{"compound": "TiCu2Au2", "space_group": "C2/m, #12", "method": "DFT-r2SCAN", "formation energy [eV/atom]": -0.2}
{"compound": "Rb2PtI6", "space_group": "Fm-3m, #225", "method": "r²SCAN+rVV10", "formation energy [eV/atom]": -0.9}
{"compound": "Ba2Zn2Ga", "space_group": "C2/m, #12", "method": "DFT-r2SCAN", "formation energy [eV/atom]": -0.3}
{"compound": "Rb3NiO2", "space_group": "P42/mnm", "method": "r²SCAN+rVV10", "formation energy [eV/atom]": -1.1}
{"compound": "Y3Cu4Ge2", "space_group": "P-62m, #189", "method": "DFT-r2SCAN", "formation energy [eV/atom]": -0.5}
{"compound": "TaSi", "space_group": "Immm", "method": "DFT-r2SCAN", "formation energy [eV/atom]": -0.5}
{"compound": "SrP", "space_group": "P-62m, #189", "method": "r²SCAN+rVV10", "formation energy [eV/atom]": -1.3}
{"compound": "NaYP4O12", "space_group": "P2_1/c, #14", "method": "DFT-r2SCAN", "formation energy [eV/atom]": -2.7}
{"compound": "RhIr7", "space_group": "Fm-3m", "method": "DFT-r2SCAN", "formation energy [eV/atom]": 0.0}
{"compound": "Ba7Pt3", "space_group": "P6_3mc, #186", "method": "DFT-r2SCAN", "formation energy [eV/atom]": -0.6}
{"compound": "SrIrCuZn", "space_group": "R3m, #160", "method": "DFT-r2SCAN", "formation energy [eV/atom]": -0.3}
{"compound": "Rb8At3Br4", "space_group": "C2/m", "method": "r²SCAN+rVV10", "formation energy [eV/atom]": -1.6}
{"compound": "MgRh4Si6", "space_group": "I-42m", "method": "DFT-r2SCAN", "formation energy [eV/atom]": -0.6}
{"compound": "UOs2Si2", "space_group": "I4/mmm, #139", "method": "DFT-r2SCAN", "formation energy [eV/atom]": -0.7}
{"compound": "HfTaMnFe", "space_group": "P4mm", "method": "DFT-r2SCAN", "formation energy [eV/atom]": -0.1}
{"compound": "Nb5B2P", "space_group": "I4/mcm, #140", "method": "DFT-r2SCAN", "formation energy [eV/atom]": -0.9}
{"compound": "CeScH2Br4", "space_group": "P-6m2, #187", "method": "r²SCAN+rVV10", "formation energy [eV/atom]": -1.6}
{"compound": "Hf2ZrCo3", "space_group": "Cmmm, #65", "method": "DFT-r2SCAN", "formation energy [eV/atom]": -0.4}
{"compound": "KCuHgBr4", "space_group": "P2_1/m, #11", "method": "r²SCAN+rVV10", "formation energy [eV/atom]": -0.9}
{"compound": "Ti4CoC2", "space_group": "Cmcm, #63", "method": "DFT-r2SCAN", "formation energy [eV/atom]": -0.7}
{"compound": "monoclinic Co4Al13", "space_group": "C2/m", "method": "DFT-r2SCAN", "formation energy [eV/atom]": -0.3}
{"compound": "HfRu6Ga5", "space_group": "Cmmm, #65", "method": "DFT-r2SCAN", "formation energy [eV/atom]": -0.5}
{"compound": "RbF·H2O", "space_group": "Pnma, #62", "method": "DFT-r2SCAN", "formation energy [eV/atom]": -1.8}
{"compound": "NaAgSn2Br6", "space_group": "R3, #146", "method": "r²SCAN+rVV10", "formation energy [eV/atom]": -0.9}